Computed values

r2SCAN+rVV10 with HSE06 band edges predicts that a Tm substitutional on Th in orthorhombic SrThBr6 (strontium thorium bromide) (Pmma) (under the most favorable growth conditions for the defect) (remark: further charges may be stable) has a formation energy with Fermi level in mid gap of 0.74 eV. r2SCAN with HSE06 band edges predicts that La on Sr's site in Sr2YAg5S6 (C2/m) (in the growth that favours it most) (remark: further charges may be stable) has a formation energy with Fermi level in mid gap of 0.52 eV. r2SCAN with HSE06 band edges gives an Al-on-Ca antisite in grossite CaAl4O7 (under the most favorable growth conditions for the defect) (remark: further charges may be stable) a formation energy with Fermi level in mid gap of 1.51 eV. r2SCAN with HSE06 band edges gives a F vacancy in monoclinic KLiYF5 (potassium lithium yttrium fluoride) (P2_1/c) (Wyckoff position 4e (0.04, 0.51, 0.82), at the chemical potential limit most favorable to the defect) a formation energy with Fermi level in mid gap of -1.78 eV.